With r2SCAN with half a core hole, we obtain for an O atom (neighbours Zn at 1.90 Å (which has 3 O), Zn at 2.01 Å (4 O), Zn at 2.02 Å (4 O), Zn at 2.04 Å (4 O); 2.41 Å from the defect) at an O vacancy (charge +2; the missing O was bonded to 4 Zn; nearest metals Zn at 1.9 Å, Zn at 2.1 Å, Zn at 2.4 Å, Zn at 2.9 Å and Zn at 2.9 Å) in amorphous In-Zn oxide (In:Zn = 1:3) (remark: such values missed their lab check; a learned potential made the glass) a ΔE_onset (O K-edge XAS, relative to the same atom without the defect) of 0.07 eV and a shift in the center of gravity of the O K-edge absorption relative to the same atom without the defect of -0.07 eV.
With r2SCAN with a full core hole, we obtain for an O atom (of a hydroxyl; neighbours In at 2.16 Å (which has 6 O), In at 2.23 Å (5 O), In at 2.51 Å (6 O); H at 0.988 Å; 0.99 Å from the defect) at interstitial H (charge +1; as a hydroxyl; nearest metals Ga at 2.6 Å, In at 2.6 Å, In at 2.8 Å, In at 3.0 Å and In at 3.3 Å) in amorphous mixed oxide of indium, gallium and zinc in the atomic proportions 4:1:1 (remark: such values missed their lab check; a learned potential made the glass; the structure isn't a minimum in HSE06; includes a lasting rearrangement of the glass) a ΔE_onset (O K-edge XAS, relative to the same atom without the defect) of 1.05 eV and a shift in the center of gravity of the O K-edge absorption relative to the same atom without the defect of 0.88 eV.
Calculations on an O atom (neighbours Ga at 1.89 Å (which has 4 O), Ga at 1.96 Å (4 O), Ga at 1.98 Å (4 O), Zn at 2.19 Å (4 O); 3.83 Å from the defect) at an O vacancy (charge +2; the missing O was bonded to 3 Ga; nearest metals Ga at 2.4 Å, Ga at 2.8 Å, Ga at 2.9 Å, Ga at 3.2 Å and Ga at 3.3 Å) in amorphous mixed oxide of indium, gallium and zinc in the atomic proportions 1:4:1 with LAK with a full core hole on r2SCAN geometries (remark: such values missed their lab check; a learned potential made the glass; includes a lasting rearrangement of the glass) yield a ΔE_onset (O K-edge XAS, relative to the same atom without the defect) of 0.13 eV and a shift in the center of gravity of the O K-edge absorption relative to the same atom without the defect of -0.26 eV.
With LAK with a full core hole on r2SCAN geometries, we obtain for an O atom (neighbours Ga at 1.92 Å (which has 4 O), Zn at 1.96 Å (4 O), Zn at 2.03 Å (3 O), Zn at 2.15 Å (5 O); 2.89 Å from the defect) at an O vacancy (charge 0; the missing O was bonded to 1 Ga and 2 Zn; nearest metals Ga at 1.5 Å, Zn at 1.7 Å, Zn at 2.2 Å, Zn at 3.1 Å and Zn at 3.2 Å) in amorphous mixed oxide of indium, gallium and zinc in the atomic proportions 1:1:4 (remark: such values missed their lab check; a learned potential made the glass) a ΔE_onset (O K-edge XAS, relative to the same atom without the defect) of -0.38 eV and a shift in the center of gravity of the O K-edge absorption relative to the same atom without the defect of 0.14 eV.
Calculations on an O atom (neighbours Ga at 1.84 Å (which has 4 O), Zn at 1.87 Å (4 O), In at 2.19 Å (6 O); 2.65 Å from the defect) at an O vacancy (charge +2; the missing O was bonded to 2 In and 1 Zn; nearest metals In at 2.3 Å, In at 2.5 Å, Zn at 2.8 Å, Ga at 2.9 Å and Ga at 3.0 Å) in amorphous mixed oxide of indium, gallium and zinc in the atomic proportions 2:1:3 with r2SCAN with a full core hole (remark: such values missed their lab check; a learned potential made the glass) yield a ΔE_onset (O K-edge XAS, relative to the same atom without the defect) of -0.40 eV and a shift in the center of gravity of the O K-edge absorption relative to the same atom without the defect of 0.37 eV.
Calculations on an O atom (neighbours Ga at 1.89 Å (which has 4 O), Zn at 2.02 Å (4 O), Zn at 2.04 Å (4 O), In at 2.13 Å (5 O); 2.64 Å from the defect) at an O vacancy (charge +2; the missing O was bonded to 2 In and 2 Ga; nearest metals Ga at 2.2 Å, In at 2.4 Å, In at 2.5 Å, Ga at 3.0 Å and Ga at 3.3 Å) in amorphous mixed oxide of indium, gallium and zinc in the atomic proportions 2:3:1 with r2SCAN with half a core hole (remark: such values missed their lab check; a learned potential made the glass) yield a ΔE_onset (O K-edge XAS, relative to the same atom without the defect) of -0.82 eV and a shift in the center of gravity of the O K-edge absorption relative to the same atom without the defect of -0.19 eV.
Calculations on an O atom (neighbours In at 2.10 Å (which has 5 O), In at 2.17 Å (5 O), In at 2.26 Å (6 O), In at 2.35 Å (6 O); 2.31 Å from the defect) at an O vacancy (charge +2; the missing O was bonded to 2 In and 2 Ga; nearest metals In at 2.3 Å, Ga at 2.5 Å, In at 2.6 Å, Ga at 3.0 Å and Ga at 3.3 Å) in a-InGaZnO4 at a low density of 5.53 g/cm³ with LAK with a full core hole on r2SCAN geometries (remark: such values missed their lab check; a learned potential made the glass) yield a ΔE_onset (O K-edge XAS, relative to the same atom without the defect) of -0.41 eV and a shift in the center of gravity of the O K-edge absorption relative to the same atom without the defect of -0.51 eV.
With r2SCAN with half a core hole, we obtain for an O atom (neighbours In at 2.08 Å (which has 5 O), In at 2.12 Å (3 O), In at 2.15 Å (6 O); 2.79 Å from the defect) at an O vacancy (charge 0; the missing O was bonded to 3 In; nearest metals In at 1.8 Å, In at 2.0 Å, In at 2.6 Å, In at 3.5 Å and In at 3.8 Å) in non-crystalline In2O3 (remark: such values missed their lab check; a learned potential made the glass; the structure isn't a minimum in HSE06) a ΔE_onset (O K-edge XAS, relative to the same atom without the defect) of -0.52 eV and a shift in the center of gravity of the O K-edge absorption relative to the same atom without the defect of 0.02 eV.
Calculations on an O atom (neighbours In at 2.08 Å (which has 5 O), Zn at 2.11 Å (4 O), In at 2.20 Å (5 O), In at 2.36 Å (6 O); 2.85 Å from the defect) at an O vacancy (charge 0; the missing O was bonded to 2 In and 1 Zn; nearest metals Zn at 1.7 Å, In at 2.1 Å, In at 2.5 Å, Zn at 2.7 Å and In at 3.0 Å) in amorphous In-Zn oxide (In:Zn = 5:1) with r2SCAN with a full core hole (remark: such values missed their lab check; a learned potential made the glass; it may ionize in a larger cell) yield a ΔE_onset (O K-edge XAS, relative to the same atom without the defect) of -0.30 eV and a shift in the center of gravity of the O K-edge absorption relative to the same atom without the defect of -0.05 eV.
With r2SCAN with half a core hole, we obtain for an O atom (of a hydroxyl; neighbours Ga at 1.89 Å (which has 4 O), In at 2.23 Å (6 O); H at 0.975 Å; 0.98 Å from the defect) at interstitial H (charge +1; as a hydroxyl; nearest metals Ga at 2.5 Å, In at 2.7 Å, In at 3.0 Å, Zn at 3.0 Å and Ga at 3.1 Å) in amorphous In-Ga-Zn oxide (In:Ga:Zn = 1:2:1) (remark: such values missed their lab check; a learned potential made the glass) a ΔE_onset (O K-edge XAS, relative to the same atom without the defect) of 2.40 eV and a shift in the center of gravity of the O K-edge absorption relative to the same atom without the defect of 1.45 eV.
Calculations on an O atom (of a hydroxyl; neighbours Ga at 1.86 Å (which has 5 O), In at 2.16 Å (5 O); H at 1.026 Å; 1.03 Å from the defect) at interstitial H (charge +1; as a hydroxyl; nearest metals In at 2.3 Å, Ga at 2.4 Å, Ga at 2.7 Å, In at 3.0 Å and In at 3.2 Å) in amorphous In-Ga oxide (In:Ga = 2:1) with r2SCAN with a full core hole (remark: such values missed their lab check; a learned potential made the glass) yield a ΔE_onset (O K-edge XAS, relative to the same atom without the defect) of 1.82 eV and a shift in the center of gravity of the O K-edge absorption relative to the same atom without the defect of 1.14 eV.
With r2SCAN with a full core hole, we obtain for an O atom (neighbours Ga at 1.81 Å (which has 4 O), Zn at 1.91 Å (4 O), Zn at 1.93 Å (4 O); 3.76 Å from the defect) at an O vacancy (charge 0; the missing O was bonded to 2 Ga and 1 Zn; nearest metals Ga at 1.6 Å, Ga at 1.6 Å, Zn at 2.9 Å, Zn at 3.4 Å and Zn at 3.4 Å) in a-Ga-Zn-O (cation ratio Ga:Zn = 1:2) (remark: such values missed their lab check; a learned potential made the glass; includes a lasting rearrangement of the glass) a ΔE_onset (O K-edge XAS, relative to the same atom without the defect) of -0.20 eV and a shift in the center of gravity of the O K-edge absorption relative to the same atom without the defect of 0.45 eV.
Calculations on an O atom (neighbours Zn at 1.94 Å (which has 4 O), Zn at 1.95 Å (4 O), In at 2.11 Å (5 O); 3.9 Å from the defect) at an O vacancy (charge 0; the missing O was bonded to 1 In and 3 Zn; nearest metals Zn at 1.6 Å, Zn at 2.1 Å, Zn at 2.3 Å, In at 2.6 Å and Zn at 3.3 Å) in a-In-Zn-O (cation ratio In:Zn = 1:5) with r2SCAN with a full core hole (remark: such values missed their lab check; a learned potential made the glass) yield a ΔE_onset (O K-edge XAS, relative to the same atom without the defect) of -0.46 eV and a shift in the center of gravity of the O K-edge absorption relative to the same atom without the defect of 0.17 eV.
With LAK with a full core hole on r2SCAN geometries, we obtain for an O atom (neighbours Ga at 1.84 Å (which has 4 O), Zn at 2.14 Å (6 O), In at 2.27 Å (5 O), In at 2.31 Å (6 O); 3.29 Å from the defect) at an O vacancy (charge +2; the missing O was bonded to 2 In, 1 Ga and 1 Zn; nearest metals Zn at 2.5 Å, In at 2.8 Å, Ga at 2.8 Å, In at 3.3 Å and In at 3.5 Å) in amorphous mixed oxide of indium, gallium and zinc in the atomic proportions 3:2:1 (remark: such values missed their lab check; a learned potential made the glass; includes a lasting rearrangement of the glass) a ΔE_onset (O K-edge XAS, relative to the same atom without the defect) of -0.28 eV and a shift in the center of gravity of the O K-edge absorption relative to the same atom without the defect of 0.12 eV.
With r2SCAN with half a core hole, we obtain for the O atom (of those within 4 Å) whose 1s level changes most at an O vacancy (charge +2) in amorphous mixed oxide of indium, gallium and zinc in the atomic proportions 1:3:6 (remark: such values missed their lab check; a learned potential made the glass; some sites aren't minima in HSE06; most sites include a lasting rearrangement of the glass) a mean shift of the O K-edge absorption onset for the 3 sites coordinated by 1 Ga and 2 Zn, relative to the same atom in the defect-free structure of -0.48 eV, a mean shift of the O K-edge absorption onset for the 6 sites coordinated by 1 Ga and 3 Zn, relative to the same atom in the defect-free structure of 0.09 eV, a mean O K-edge threshold shift with respect to the defect-free structure at the same site, 4 sites bonded to 1 In, 1 Ga and 1 Zn of -0.42 eV, a mean O K-edge threshold shift with respect to the defect-free structure at the same site, 7 sites bonded to 1 In, 1 Ga and 2 Zn of -0.02 eV, a mean shift of the O K-edge absorption onset for the 3 sites coordinated by 1 In and 3 Zn, relative to the same atom in the defect-free structure of -0.13 eV and a ΔE_onset(O K-edge), defect minus pristine at the same atom, mean of 3 sites bonded to 4 Zn of -0.01 eV.
Calculations on an O atom (of a hydroxyl; neighbours Ga at 1.88 Å (which has 4 O), In at 2.14 Å (6 O); H at 0.973 Å; 0.97 Å from the defect) at interstitial H (charge +1; as a hydroxyl; nearest metals Ga at 2.4 Å, Ga at 2.6 Å, In at 2.7 Å, Ga at 2.9 Å and Ga at 3.6 Å) in amorphous In-Ga oxide (In:Ga = 1:5) with r2SCAN with half a core hole (remark: such values missed their lab check; a learned potential made the glass) yield a ΔE_onset (O K-edge XAS, relative to the same atom without the defect) of 1.73 eV and a shift in the center of gravity of the O K-edge absorption relative to the same atom without the defect of 1.05 eV.
With r2SCAN with a full core hole, we obtain for an O atom (neighbours In at 2.12 Å (which has 4 O), In at 2.13 Å (4 O), In at 2.28 Å (6 O), In at 2.40 Å (6 O); 2.31 Å from the defect) at an O vacancy (charge +2; the missing O was bonded to 2 In and 2 Zn; nearest metals Zn at 2.1 Å, In at 2.2 Å, In at 2.4 Å, Zn at 3.1 Å and In at 3.8 Å) in amorphous mixed oxide of indium, gallium and zinc in the atomic proportions 3:1:1 (remark: such values missed their lab check; a learned potential made the glass) a ΔE_onset (O K-edge XAS, relative to the same atom without the defect) of -0.66 eV and a shift in the center of gravity of the O K-edge absorption relative to the same atom without the defect of -0.34 eV.